When β-P₄S₅ (+3.6% shear strain between [100] and [010]) is calculated with SevenNet-l3i5+D3(BJ) (machine-learned potential) (remark: doubtful: it relaxed to a cell whose proportions differ from the given one's by over 8%), the strain energy Es is 0.745 meV atom⁻¹ and the shear stress σs is 0.301 GPa.
We ran WC on ordered In₀.₅Ga₀.₅Sb in P3m1 (-2% biaxial strain in the (0001) plane) and found that its strain energy Es is 8.141 meV atom⁻¹ and its mean in-plane normal stress in the tension-positive convention is -2.117 GPa.